diamond cubic elemental silicon, Zr_i defect, charge-state-specific ground-state geometry | DFT-r2SCAN (remark: the spin is unsure) | triply degenerate eigenvalue of the elastic dipole tensor (q = +1, EF = Ev, > 0 for dilatation of the crystal): 9.8 eV
CaF2-type nickel disilicide, N_Si defect | DFT-r2SCAN (remark: not checked against measurements) | isotropic elastic dipole (positive for lattice expansion): -7.4 eV
C (carbon) [No. 227], Al_i defect, at the energy minimum of the migration path | DFT-PBEsol (remark: the same calculation in r2SCAN missed its lab check) | triply degenerate eigenvalue of the elastic dipole tensor (q = +3, EF = Ev, > 0 for dilatation of the crystal): 40.9 eV
diamond-cubic germanium, Ru_i defect, at the energy minimum of the migration path | DD-r²SCAN (remark: the same calculation in r2SCAN missed its lab check) | principal value of the isotropic elastic dipole tensor, P, for q = 0 (positive = expansive): 3.9 eV
Al [Fm-3m], In on Al's site | DFT-r2SCAN (remark: the same calculation in PBEsol missed its lab check) | isotropic elastic dipole (positive for lattice expansion): 5.5 eV
bcc elemental tantalum, Sc_Ta defect | DFT-r2SCAN (remark: the same calculation in PBEsol missed its lab check) | isotropic elastic dipole (positive for lattice expansion): 4.6 eV
rock-salt tantalum(IV) carbide, Si_Ta defect | RPBE (remark: not checked against measurements) | isotropic elastic dipole (positive for lattice expansion): -6.4 eV
beta-carborundum, Li_i defect, at the energy minimum of the migration path | DFT-r2SCAN (remark: not checked against measurements) | triply degenerate eigenvalue of the elastic dipole tensor (q = +1, EF = Ev, > 0 for dilatation of the crystal): 7.0 eV
Ni (nickel) [No. 225], Cd_Ni defect | DFT-PBEsol (remark: the same calculation in RPBE missed its lab check) | isotropic elastic dipole (positive for lattice expansion): 11.2 eV
bcc elemental iron [No. 229], substitutional vanadium atom | RPBE (remark: this method missed its lab check) | isotropic elastic dipole (positive for lattice expansion): 3.3 eV
face-centered cubic gold, Ir_Au defect | DFT-PBEsol (remark: this method missed its lab check) | isotropic elastic dipole (positive for lattice expansion): -3.5 eV
B2 NiAl [Pm-3m], Hf on Al's site | DFT-r2SCAN (remark: not checked against measurements) | isotropic elastic dipole (positive for lattice expansion): 10.2 eV
zinc-blende SiGe [F-43m], N on Si's site, an ordered alloy, in its lowest form at each charge | DFT-HSE06 (remark: not checked against measurements) | principal value of the isotropic elastic dipole tensor, P, for q = 0 (positive = expansive): -11.3 eV
Cu (copper) [No. 225], Ta_Cu defect | DFT-PBEsol (remark: this method missed its lab check) | isotropic elastic dipole (positive for lattice expansion): 8.0 eV
L12 scandium trialuminide, Al_Sc defect | DFT-r2SCAN (remark: not checked against measurements) | isotropic elastic dipole (positive for lattice expansion): -0.4 eV
face-centered cubic metallic silver, Zn_Ag defect | RPBE (remark: the same calculation in PBEsol missed its lab check) | isotropic elastic dipole (positive for lattice expansion): -1.5 eV
B2 RuAl [Pm-3m], Y on Al's site | DFT-PBEsol (remark: not checked against measurements) | isotropic elastic dipole (positive for lattice expansion): 15.6 eV
rock-salt zirconium(III) nitride [No. 225], Cr_Zr defect | DFT-r2SCAN (remark: not checked against measurements) | isotropic elastic dipole (positive for lattice expansion): -8.2 eV
cubic indium monophosphide [No. 216], Al_i defect, at the energy minimum of the migration path | DFT-r2SCAN (remark: this method missed its lab check) | triply degenerate eigenvalue of the elastic dipole tensor (q = +3, EF = Ev, > 0 for dilatation of the crystal): 10.3 eV
MgO [Fm-3m], Hf on Mg's site, in its lowest form at each charge | DFT-HSE06 (remark: not checked against measurements) | triply degenerate eigenvalue of the elastic dipole tensor (q = +2, EF = Ev, > 0 for dilatation of the crystal): 10.2 eV
fcc iridium [No. 225], Hf_Ir defect | RPBE (remark: the same calculation in PBEsol missed its lab check) | isotropic elastic dipole (positive for lattice expansion): 10.4 eV
cubic boron nitride, N_B defect, charge-state-specific ground-state geometry | DD-r²SCAN (remark: not checked against measurements) | triply degenerate eigenvalue of the elastic dipole tensor (q = +2, EF = Ev, > 0 for dilatation of the crystal): -0.3 eV
zinc-blende gallium monophosphide, Cu_Ga defect, charge-state-specific ground-state geometry | DFT-HSE06 (remark: not checked against measurements) | triply degenerate eigenvalue of the elastic dipole tensor (q = -2, EF = Ev, > 0 for dilatation of the crystal): -2.5 eV
fcc elemental rhodium, Be_Rh defect | DFT-PBEsol (remark: this method missed its lab check) | isotropic elastic dipole (positive for lattice expansion): -6.5 eV
face-centered cubic cobalt metal, P_Co defect | RPBE (remark: this method missed its lab check) | isotropic elastic dipole (positive for lattice expansion): -1.8 eV
δ-titanium(III) nitride, Sc_Ti defect | DFT-r2SCAN (remark: not checked against measurements) | isotropic elastic dipole (positive for lattice expansion): 5.8 eV
Nb (columbium) [No. 229], In_Nb defect | DFT-r2SCAN (remark: the same calculation in PBEsol missed its lab check) | isotropic elastic dipole (positive for lattice expansion): 3.4 eV